Calculated properties

## a-InGaZnO<sub>4</sub> (cooling rate 270 K/ps), Ga atom (bonded to 5 O at 1.90 to 2.03 Å), melt-quench model no. 1, without defects
HSE06 on r2SCAN geometries results
remark: such values missed their lab check; a learned potential made the glass
quadrupole interaction constant C_Q of the ⁷¹Ga nucleus: 8.4 MHz

## a-In–Ga–Zn–O with cation ratio In:Ga:Zn = 1:3:2, Ga atom (bonded to 4 O; 2.42 Å from the defect) at interstitial H (charge +1; as a hydroxyl; nearest metals Ga at 2.4 Å, In at 2.7 Å, In at 2.7 Å, Ga at 3.0 Å and Zn at 3.3 Å)
HSE06 on r2SCAN geometries results
remark: such values missed their lab check; a learned potential made the glass
quadrupole interaction constant C_Q of the ⁷¹Ga nucleus: -21.5 MHz

## Ga<sub>2</sub>O<sub>3</sub> in the amorphous state, Ga atom (bonded to 4 O; 3.66 Å from the defect) at an O vacancy holding one H (charge +1; as H on metal; the missing O was bonded to 3 Ga; nearest metals Ga at 1.9 Å, Ga at 2.2 Å, Ga at 2.3 Å, Ga at 3.3 Å and Ga at 3.7 Å)
LAK on r2SCAN geometries results
remark: such values missed their lab check; a learned potential made the glass; the sign means little, as η is near 1
quadrupole interaction constant C_Q of the ⁷¹Ga nucleus: 17.0 MHz